Calculated properties

| formula | symmetry | case | method | result |
|---|---|---|---|---|
| (110) CuAu-type NaBi surface | - | thickness t = 9.6 Å | PBEsol | mean distance to the nearest neighbour 3.251 Å; distance between the film's outermost nuclei 7.647 Å; shortest distance between two atoms 3.157 Å |
| LiF | Fm-3m | (001) surface, 22.0 Å film | PBEsol | mean distance to the nearest neighbour 1.996 Å; distance between the film's outermost nuclei 20.10 Å; shortest distance between two atoms 1.970 Å |
| (100) intermetallic NbNi3 surface | Pmmn | thickness t = 6.3 Å | PBEsol | mean distance to the nearest neighbour 2.481 Å; distance between the film's outermost nuclei 4.155 Å; shortest distance between two atoms 2.419 Å |
| ZrTiSi2 (zirconium titanium silicide) | Pmn2_1 | (100)-oriented surface, thickness t = 5.6 Å | PBEsol | mean distance to the nearest neighbour 2.484 Å; distance between the film's outermost nuclei 3.883 Å; shortest distance between two atoms 2.382 Å |
| (11-20) InAlAsSb surface | P3m1 | thickness t = 8.7 Å | PBEsol | mean distance to the nearest neighbour 2.540 Å; distance between the film's outermost nuclei 7.135 Å; shortest distance between two atoms 2.417 Å |
| CoPdSi2 (cobalt palladium silicide) | P2_1/m | (010)-oriented surface, thickness t = 4.9 Å | PBE | mean distance to the nearest neighbour 2.269 Å; distance between the film's outermost nuclei 3.342 Å; shortest distance between two atoms 2.206 Å |
| (0001) hexagonal Na3Bi surface | P6_3/mmc | thickness t = 19.2 Å | r2SCAN | mean distance to the nearest neighbour 3.149 Å; distance between the film's outermost nuclei 17.36 Å |
| (100) β-Ga2O3 surface | C2/m | thickness t = 17.7 Å | LDA | mean distance to the nearest neighbour 1.851 Å; distance between the film's outermost nuclei 15.85 Å; shortest distance between two atoms 1.815 Å |
| W2MoSi6 (tungsten molybdenum silicide) | Fmmm | (001)-oriented surface, thickness t = 20.4 Å | PBEsol | mean distance to the nearest neighbour 2.555 Å; distance between the film's outermost nuclei 18.15 Å; shortest distance between two atoms 2.489 Å |
| Mo2Se2STe | - | two-dimensional (2D) nanosheet | PBEsol | mean distance to the nearest neighbour 2.485 Å; height between the outermost atoms 3.523 Å; lattice constant a 3.292 Å; lattice constant b 5.688 Å; mean distance from S to its 3 nearest neighbours 2.399 Å; mean distance from Se to its 3 nearest neighbours 2.520 Å |
| HfZr2N3 (hafnium zirconium nitride) | C2/m | (100)-oriented surface, thickness t = 6.9 Å | PBE | mean distance to the nearest neighbour 2.213 Å; distance between the film's outermost nuclei 4.764 Å; shortest distance between two atoms 2.147 Å |
| (010) intermetallic Pt2In3Al surface | Cmmm | thickness t = 6.3 Å | PBEsol | mean distance to the nearest neighbour 2.605 Å; distance between the film's outermost nuclei 5.365 Å; shortest distance between two atoms 2.538 Å |
| Sc2InAl3N6 (scandium indium aluminum nitride) | P31m | (10-10)-oriented surface, thickness t = 9.8 Å | PBEsol | mean distance to the nearest neighbour 1.913 Å; distance between the film's outermost nuclei 8.530 Å; shortest distance between two atoms 1.814 Å |
| chalcopyrite CuInSe2 | I-42d | (110) surface, 10.2 Å film | PBEsol | mean distance to the nearest neighbour 2.411 Å; distance between the film's outermost nuclei 8.716 Å; shortest distance between two atoms 2.305 Å |
| (10-10) In surface | P6_3/mmc | thickness t = 11.6 Å | PBEsol | mean distance to the nearest neighbour 3.214 Å; distance between the film's outermost nuclei 9.214 Å; shortest distance between two atoms 3.200 Å |
| (010) PtNiGeSi surface | Pmc2_1 | thickness t = 11.8 Å | PBEsol | mean distance to the nearest neighbour 2.336 Å; distance between the film's outermost nuclei 10.28 Å; shortest distance between two atoms 2.300 Å |
| SnPtS4 (tin platinum sulfide) | P2/m | two-dimensional (2D) nanosheet, layer count 2 | PBE+D3(BJ) | mean distance to the nearest neighbour 2.429 Å; height between the outermost atoms 8.155 Å; mean spacing of the layers 5.337 Å |
| Ga2SeS | P3m1 | sheet, 3 layers | PBE+D3(BJ) | mean distance to the nearest neighbour 2.419 Å; height between the outermost atoms 20.41 Å; mean spacing of the layers 7.835 Å |
| (100) GeHfO4 surface | Cmmm | thickness t = 9.8 Å | PBE | mean distance to the nearest neighbour 1.914 Å; distance between the film's outermost nuclei 9.159 Å; shortest distance between two atoms 1.807 Å |
| Si2Ge2H | - | two-dimensional (2D) nanosheet, outermost H replaced by Br | PBEsol | mean distance to the nearest neighbour 2.333 Å; height between the outermost atoms 15.03 Å; distance from a replaced site to the nearest atom of the rest of the film 2.223 Å |
| (110) gamma-CuBr surface | - | thickness t = 3.9 Å | PBEsol | mean distance to the nearest neighbour 2.343 Å; distance between the film's outermost nuclei 2.327 Å; shortest distance between two atoms 2.343 Å |
| (010) Pt2GeSi surface | Pmc2_1 | thickness t = 6.0 Å | PBEsol | mean distance to the nearest neighbour 2.370 Å; distance between the film's outermost nuclei 4.450 Å; shortest distance between two atoms 2.316 Å |
| akimotoite (MgSiO3) | R-3 | (10-11)-oriented surface, thickness t = 15.6 Å | LDA | mean distance to the nearest neighbour 1.777 Å; distance between the film's outermost nuclei 15.11 Å; shortest distance between two atoms 1.615 Å |
| ZrRuN2 (zirconium ruthenium nitride) | R-3m | (11-20)-oriented surface, thickness t = 4.9 Å | PBEsol | mean distance to the nearest neighbour 2.115 Å; distance between the film's outermost nuclei 3.189 Å; shortest distance between two atoms 2.083 Å |